Within PBEsol ΔSCF on r2SCAN+rVV10 geometries, a surface Zn atom (bonded to 3 O, and to O of the adsorbate; 2.7 Å below the adsorbate-free surface's top heavy atom) beside intact adsorbed H2O2 on pristine surface of amorphous InGaZnO₄ (areal coverage of 0.86 per square nanometer) (remark: its lab check passed, but had no case like this; one small patch, and a learned potential made the glass; its calibration, in a metal, may not carry over; at best metastable, as a reacted form is lower) is found to have a core-level Zn 2p3/2 binding energy (from the vacuum level of the adsorbate-free surface, calibrated to one measured line) of 1027.14 eV.
A surface Zn atom (bonded to 4 O, and to O of the adsorbate; 1.1 Å below the adsorbate-free surface's top heavy atom) beside the adsorbed product of the step OH* + CF3COOH → O2CCF3* + H2O on hydroxylated wurtzite ZnO(0001) surface with 5.6 OH per nm² in bridge sites (areal coverage of 0.92 per square nanometer) was studied in r2SCAN ΔSCF on r2SCAN+rVV10 geometries (remark: its lab check passed, but had no case like this; the slab has an unscreened polarization field; the slab's own field lowers the top's lines by roughly 0.2 eV against the substrate's; its calibration, in a metal, may not carry over; the product may have lower forms), where its core-level Zn 2p3/2 binding energy (from the vacuum level of the adsorbate-free surface, calibrated to one measured line) equals 1024.55 eV.